Crystal  Symmetry  System  Method  Remark  Result
Mg4Te3Se  Pmm2  -  r²SCAN+rVV10  -  K_0 41 GPa
Gd3GaO6  Cmc2_1  temperature: 300  r2SCAN meta-GGA  -  Γ_4ph/Γ_total of heat-carrying phonons at 300 K (r2SCAN, BTE) 4.8 %; cutoff MFP giving half of the total lattice thermal conductivity at 300 K by the BTE with the r2SCAN meta-GGA 65.7 nm
Er2Ni2Cd  P4/mbm  -  isotropic Eliashberg theory in r²SCAN  -  isotropic Eliashberg T_c 1.0 K
Ga4GeBi2Se  I-42m  -  r²SCAN+rVV10  -  magnetization M 0.00 μ_B/atom
Cu2Ga2Te3S  C2  -  HSE06 hybrid DFT  -  V/N 25.2 A^3/atom
Gd2Zr2O7  Fd-3m  gap: HSE06, wavelength: 589, thickness: 500  r²SCAN with independent particles and HSE06's gap, at long wavelengths  -  independent-particle refractive index in the long-wavelength limit 2.046; static birefringence Δn (IPA) 0.000
In2TeSe2  I4_1md  -  r²SCAN+rVV10  -  K_0 18 GPa
(113)-oriented TiNi6Ga surface  P4/mmm  -  r2SCAN meta-GGA  -  γ_surf 2.41 J/m^2
NiGeS  Pca2_1  -  r2SCAN meta-GGA  -  magnetization M 0.00 μ_B/atom
hexagonal GdInO3  -  -  Boltzmann equation in the hybrid HSE06  -  fractional contribution of the wave-like channel to κ_ph at T = 300 K (BTE, HSE06 force constants) 5.26 %; average fractional linewidth Γ/ω at T = 300 K from the HSE06 phonon BTE 2.14 %
ScRe2  Fd-3m  -  r2SCAN meta-GGA  -  mass density 13.45 g cm⁻³; ΔE vs. competing phases 33 meV per atom; E_coh per atom 6.72 eV atom⁻¹; electronic density of states at the Fermi level N(E_F) 0.62 per eV per atom
Mg3V2O8  Cmce  -  HSE06 hybrid DFT  -  HSE06 BTE lattice thermal conductivity κ_L in the best-conducting direction at 300 K 8.69 W m⁻¹ K⁻¹
V2Si4O11  P-1  temperature: 300  Boltzmann equation in PET-OMat, on a structure that the potential relaxed and DFT didn't  without scattering by spins  mean phonon thermal conductivity κ_ph at 300 K from the Peierls-Boltzmann equation with a learned interatomic potential 1.86 W m⁻¹ K⁻¹; largest principal value of the lattice thermal conductivity tensor at 300 K (machine learning interatomic potential, phonon BTE) 2.25 W m⁻¹ K⁻¹; lattice thermal conductivity along the least conductive direction at 300 K (BTE, machine-learned potential) 1.47 W m⁻¹ K⁻¹; max-to-min anisotropy ratio of the phonon thermal conductivity at 300 K from BTE calculations with a machine-learned force field 1.53; isotropic average of κ_l at 300 K in the absence of isotopic disorder (MLFF-based Boltzmann transport calculation) 1.86 W m⁻¹ K⁻¹; lattice thermal conductivity along the a axis at 300 K from the Boltzmann transport equation with a machine learning interatomic potential 2.23 W m⁻¹ K⁻¹
double perovskite LiLa2NbO6  -  non-spin-polarized  r²SCAN+U  -  modulus of rigidity 56.9 GPa; Young modulus 144 GPa
Ge2As2Se5  P-3m1  -  an optimally tuned hybrid (PBE-based, with a spin-orbit correction)  -  offset of the lowest direct gap above the band gap, calculated with the optimally tuned hybrid 0.00 eV
In3AlAs4  P-43m  -  HSE06 hybrid DFT  -  calculated lowest direct bandgap 1.04 eV